Crystal  Symmetry  Case  Theory  Remark  Result
GeSi2  P3m1  -2% uniaxial strain along [0001]  PBEsol  -  min. optical phonon freq. at Γ (imag. as negative) 67.70 cm⁻¹
rhombohedral GaInO3  R-3, #148  -  PBEsol  -  min. optical phonon freq. at Γ (imag. as negative) 131.1 cm⁻¹
tetragonal LaCuAl3  I4mm, #107  -  PBEsol  -  min. optical phonon freq. at Γ (imag. as negative) 113.0 cm⁻¹
WS2  -  sheet, +3% biaxial strain in its plane  PBE  -  min. optical phonon freq. at Γ (imag. as negative) 278.6 cm⁻¹
cubic Sr2MnFeO6  Fm-3m, #225  -  PET-OMat-S (machine-learned potential)  -  min. optical phonon freq. at Γ (imag. as negative) -27.32 cm⁻¹
orthorhombic Sr2Ca2Sb2O  Imm2, #44  -  PBE  -  min. optical phonon freq. at Γ (imag. as negative) 62.46 cm⁻¹
LiC  Immm  +1% biaxial strain in the (001) plane  MACE-MPA-0 (machine-learned potential)  -  min. optical phonon freq. at Γ (imag. as negative) 262.3 cm⁻¹
LiZnP  F-43m  on the lattice of LiZnAs  vdW-DF-C09  -  min. optical phonon freq. at Γ (imag. as negative) 214.7 cm⁻¹
trigonal InGaAs2  P3m1, #156  +1.5% biaxial strain in the (11-20) plane, other dimensions held  PET-OMat-S+D3(BJ) (machine-learned potential)  -  min. optical phonon freq. at Γ (imag. as negative) 43.15 cm⁻¹
rhombohedral Sc2CuO4  R3m, #160  -  SevenNet-l3i5 (machine-learned potential)  doubtful: it relaxed to a cell whose proportions differ from the given one's by over 8%  min. optical phonon freq. at Γ (imag. as negative) 77.28 cm⁻¹
cubic PtMg2  Fm-3m, #225  -  PBE  -  min. optical phonon freq. at Γ (imag. as negative) 192.4 cm⁻¹
tetragonal LiCrF4  I41/amd, #141  -  MACE-MPA-0 (machine-learned potential)  -  min. optical phonon freq. at Γ (imag. as negative) -203.5 cm⁻¹
rhombohedral Zn5SSe2Te2  R3m, #160  -  Stillinger-Weber (force field)  -  min. optical phonon freq. at Γ (imag. as negative) 42.47 cm⁻¹
α-PbO  -  -  LDA  -  min. optical phonon freq. at Γ (imag. as negative) 85.91 cm⁻¹
rhombohedral AgLiCl2  R-3m, #166  +1% uniaxial strain along [0001]  PBEsol  -  min. optical phonon freq. at Γ (imag. as negative) 82.34 cm⁻¹
LiYZnP2  Pmmm  -  PET-OMAD-S (machine-learned potential)  -  min. optical phonon freq. at Γ (imag. as negative) 73.19 cm⁻¹
ZnSiTe3  -  sheet  PBEsol  -  min. optical phonon freq. at Γ (imag. as negative) 23.73 cm⁻¹
PtSe2  -  2D sheet, on the lattice of ZrSe2  CHGNet 0.3.0 (machine-learned potential)  -  min. optical phonon freq. at Γ (imag. as negative) 94.80 cm⁻¹
MgZn2Te3  P63mc  on the lattice of CdZn2Te3  r2SCAN  -  min. optical phonon freq. at Γ (imag. as negative) 22.02 cm⁻¹
hexagonal LiCaGa  P-6m2, #187  on the lattice of LiCaSn  PET-OMat-S (machine-learned potential)  -  min. optical phonon freq. at Γ (imag. as negative) 52.75 cm⁻¹
zinc-blende ZnS  F-43m, #216  +4.5% shear strain between [110] and [001]  MACE-MPA-0 (machine-learned potential)  -  min. optical phonon freq. at Γ (imag. as negative) 245.0 cm⁻¹
hexagonal Fe3Cu3Sn2  P-6m2, #187  -  MACE-MPA-0 (machine-learned potential)  -  min. optical phonon freq. at Γ (imag. as negative) 83.76 cm⁻¹
In2NP  Pmc21  -  PBEsol  -  min. optical phonon freq. at Γ (imag. as negative) 58.32 cm⁻¹
hexagonal WC  P-6m2  -1.5% biaxial strain in the (0001) plane  PBE  -  min. optical phonon freq. at Γ (imag. as negative) 580.2 cm⁻¹
orthorhombic MnSnO4  Cmmm, #65  -  MACE-MPA-0 (machine-learned potential)  -  min. optical phonon freq. at Γ (imag. as negative) 103.0 cm⁻¹
trigonal Al3P2As  P3m1, #156  -  PBE  -  min. optical phonon freq. at Γ (imag. as negative) 78.74 cm⁻¹; mean clamped-ion dielectric constant 8.538; isotropically averaged refractive index n(λ → ∞) 2.922; optical anisotropy Δn (ne − no) 0.000
monoclinic GeTi2O6  C2, #5  -  SevenNet-0 (machine-learned potential)  -  min. optical phonon freq. at Γ (imag. as negative) 79.36 cm⁻¹
tetragonal La3Ge2N3O4  I-4m2, #119  -  PET-OMAD-S (machine-learned potential)  -  min. optical phonon freq. at Γ (imag. as negative) 66.96 cm⁻¹
orthorhombic SnSiO4  Cmmm, #65  +2.25% shear strain between [001] and [010]  PBEsol  -  min. optical phonon freq. at Γ (imag. as negative) 135.4 cm⁻¹; mean clamped-ion dielectric constant 4.081; isotropically averaged refractive index n(λ → ∞) 2.020
BNbC2  P63mc  -  RPBE  -  min. optical phonon freq. at Γ (imag. as negative) -95.87 cm⁻¹
monoclinic HfGeN2  C2/m, #12  -  PET-OMat-S (machine-learned potential)  -  min. optical phonon freq. at Γ (imag. as negative) -158.6 cm⁻¹
orthorhombic Zr3NbN4  Cmmm, #65  +3.38% shear strain between [001] and [010]  PBEsol  -  min. optical phonon freq. at Γ (imag. as negative) 137.1 cm⁻¹